Simulation summary

cubic K3Sb in Fm-3m was studied in PW91, where its calculated bandgap energy equals 0.89 eV. As measured, K3Sb (Fm-3m) has a band gap of 1.4 eV (cubic, p-type).